{"formula": "monoclinic vanadium cadmium iodide (VCdI₄)", "sg": "C2/m, No. 12", "xc": "r²SCAN+D3(BJ)", "harmonic mean of the directional hole effective masses [m_0]": 2.312, "largest local spin magnetic moment μ_spin [Bohr magnetons]": 2.786}
{"formula": "MoO3-II", "sg": "P21/m", "case": "Ag substituting for Mo, 1 in 8", "xc": "r²SCAN+rVV10", "remark": "doubtful", "substitutional energy [eV]": 12.59}
{"formula": "triclinic HgHI", "sg": "P1, No. 1", "case": "2D sheet, 1-layer-thick film", "xc": "HSE06+D3", "ionization potential (IP) [eV]": 6.60}
{"formula": "rhombohedral rubidium silver antimonide (Rb₅AgSb₂)", "sg": "R-3m, No. 166", "case": "neutral Rb-on-Ag antisite defect (RbAg), 32-atom host supercell, chemical potentials taken from the elemental phases", "xc": "DFT-r2SCAN", "defect formation enthalpy ΔH_f [eV]": 1.33}
{"formula": "tetragonal Ti-Al compound TiAl₂", "sg": "I4/mmm, No. 139", "case": "Pb substitutional on Al (PbAl), 1 of 18 replaced", "xc": "PET-MAD-S 1.6 (machine-learned potential)", "remark": "doubtful: it relaxed to a cell whose proportions differ from the given one's by over 8%", "substitutional energy [eV]": 1.73}
{"formula": "Th3P4-type Pa₃As₄", "case": "Ge substitutional on As (GeAs), 1 of 16 replaced", "xc": "DFT-r2SCAN", "average DOS within approximately ±0.4 eV of the Fermi level [states/eV per atom]": 1.647}
{"formula": "Rb3PtH5", "sg": "P4/mbm", "case": "Ga substituting for Pt, 1 in 4", "xc": "DFT-HSE06", "theoretical width of the largest electronic gap close to E_F [eV]": 3.244, "theoretical occupied-unoccupied gap [eV]": 0.260, "net spin magnetic moment per cell [Bohr magnetons]": 1, "largest local spin magnetic moment μ_spin [Bohr magnetons]": 0.035}
{"formula": "tetragonal Ir-Pd compound Ir₈Pd (100)", "sg": "I4/mmm, No. 139", "case": "8.1 Å slab", "xc": "DFT-PBEsol", "surface formation energy [J/m2]": 3.36}